First-principles data

Compound & Symmetry & System & Theory & Result & experiment \\
\hline
CaNiN & P4$_{2}$/mmc, no. 131 & - & DFT (PBE) & crystallographic density D$_{x}$ 4.19 g/cm3; ΔE vs. competing phases -89 meV atom⁻¹; cohesive energy per atom 4.65 eV atom⁻¹; electronic DOS g(E$_{F}$) 0.47 per eV per atom & - \\
CsPrCdTe$_{3}$ & Cmcm, no. 63 & - & DFT (PBE) & crystallographic density D$_{x}$ 5.17 g/cm3; ΔE vs. competing phases -16 meV atom⁻¹ & density = 5.515 g/cm³ (orthorhombic, calculated from X-ray cell) \\
LaV2Si2C & P4/mmm & - & r2SCAN meta-GGA & crystallographic density D$_{x}$ 5.48 g/cm3; ΔE vs. competing phases 24 meV atom⁻¹; cohesive energy per atom 5.71 eV atom⁻¹; electronic DOS g(E$_{F}$) 0.41 per eV per atom & - \\
Cs$_{2}$SrF$_{4}$ & Cmce, no. 64 & - & DFT (PBEsol) & crystallographic density D$_{x}$ 4.35 g/cm3 & - \\
TaBeB2 & Cmcm & - & r2SCAN meta-GGA & crystallographic density D$_{x}$ 10.02 g/cm3; cohesive energy per atom 6.56 eV atom⁻¹; electronic DOS g(E$_{F}$) 0.27 per eV per atom & - \\
OsTcO$_{4}$ & P2$_{1}$, no. 4 & - & r2SCAN meta-GGA & crystallographic density D$_{x}$ 9.15 g/cm3; ΔE vs. competing phases 8 meV atom⁻¹; cohesive energy per atom 5.64 eV atom⁻¹ & - \\
rucklidgeite (PbBi$_{2}$Te$_{4}$) & - & - & rev-vdW-DF2 & crystallographic density D$_{x}$ 7.81 g/cm3; ΔE vs. competing phases -9 meV atom⁻¹ & density = 7.93 g/cm³ (trigonal, X-ray density) \\
Tb$_{2}$O$_{3}$ & P6$_{3}$22, no. 182 & - & r2SCAN meta-GGA & crystallographic density D$_{x}$ 7.84 g/cm3; ΔE vs. competing phases 427 meV atom⁻¹ & Tb2O3 (cubic, Ia-3): density = 7.91 g/cm³ (298 K) \\
defect chalcopyrite CdGa$_{2}$S$_{4}$ & I$\bar{4}$, no. 82 & - & r2SCAN meta-GGA & crystallographic density D$_{x}$ 3.95 g/cm3; ΔE vs. competing phases -30 meV atom⁻¹; cohesive energy per atom 3.50 eV atom⁻¹ & density = 4.03 g/cm³ (defect chalcopyrite) \\
Cs$_{2}$GeAs$_{2}$ & Ibam, no. 72 & - & r2SCAN+rVV10 & crystallographic density D$_{x}$ 4.48 g/cm3; cohesive energy per atom 2.91 eV atom⁻¹ & - \\
TaWRe & Cmmm, no. 65 & - & r2SCAN meta-GGA & crystallographic density D$_{x}$ 18.95 g/cm3; ΔE vs. competing phases 52 meV atom⁻¹; cohesive energy per atom 8.11 eV atom⁻¹; electronic DOS g(E$_{F}$) 0.33 per eV per atom & - \\
CoAlO$_{3}$ & R3c, no. 161 & without spin polarization & r2SCAN+U & crystallographic density D$_{x}$ 5.22 g/cm3 & - \\
YbHfO3 & Pnma & - & DFT (PBE) & crystallographic density D$_{x}$ 10.17 g/cm3; ΔE vs. competing phases -32 meV atom⁻¹; cohesive energy per atom 6.77 eV atom⁻¹ & - \\
GaTeI & R3m, no. 160 & - & r2SCAN meta-GGA & crystallographic density D$_{x}$ 4.93 g/cm3; ΔE vs. competing phases 21 meV atom⁻¹; cohesive energy per atom 2.62 eV atom⁻¹ & GaTeI (phase not stated): density = 4.75 g/cm³ \\
CaF2-type PtGa$_{2}$ & - & - & DFT (PBE) & crystallographic density D$_{x}$ 10.24 g/cm3; cohesive energy per atom 4.17 eV atom⁻¹; electronic DOS g(E$_{F}$) 0.42 per eV per atom & - \\
SrRu$_{2}$O$_{6}$ & C2/m, no. 12 & - & r2SCAN meta-GGA & crystallographic density D$_{x}$ 5.04 g/cm3; ΔE vs. competing phases 109 meV atom⁻¹; cohesive energy per atom 5.05 eV atom⁻¹ & - \\
AuSnF$_{8}$ & P1, no. 1 & without spin polarization & r2SCAN meta-GGA & crystallographic density D$_{x}$ 5.56 g/cm3; cohesive energy per atom 3.14 eV atom⁻¹ & - \\
C$_{2}$HO$_{2}$NS$_{2}$ & P2$_{1}$/c, no. 14 & - & rev-vdW-DF2 & crystallographic density D$_{x}$ 1.98 g/cm3 & - \\
Rb$_{2}$UO$_{4}$ & I4/mmm, no. 139 & - & DFT (PBE) & crystallographic density D$_{x}$ 5.74 g/cm3; ΔE vs. competing phases -88 meV atom⁻¹; cohesive energy per atom 5.53 eV atom⁻¹ & - \\
NiRuSe$_{4}$ & P2$_{1}$/c, no. 14 & - & r2SCAN meta-GGA & crystallographic density D$_{x}$ 7.12 g/cm3; ΔE vs. competing phases 11 meV atom⁻¹; cohesive energy per atom 3.92 eV atom⁻¹ & - \\
Li$_{4}$Ag$_{2}$In & Cmmm, no. 65 & - & DFT (PBEsol) & crystallographic density D$_{x}$ 4.58 g/cm3; electronic DOS g(E$_{F}$) 0.37 per eV per atom & - \\
SrCuF$_{4}$ & Cmc2$_{1}$, no. 36 & - & r2SCAN meta-GGA & crystallographic density D$_{x}$ 4.61 g/cm3; ΔE vs. competing phases 42 meV atom⁻¹; cohesive energy per atom 4.55 eV atom⁻¹ & - \\
NaMg$_{2}$PBr$_{2}$ & P$\bar{3}$m1, no. 164 & - & r2SCAN+rVV10 & crystallographic density D$_{x}$ 2.89 g/cm3; ΔE vs. competing phases 37 meV atom⁻¹; cohesive energy per atom 3.21 eV atom⁻¹ & - \\
YCr$_{2}$O$_{6}$ & P$\bar{3}$1m, no. 162 & - & r2SCAN+U & crystallographic density D$_{x}$ 4.72 g/cm3; ΔE vs. competing phases 99 meV atom⁻¹; electronic DOS g(E$_{F}$) 0.28 per eV per atom & - \\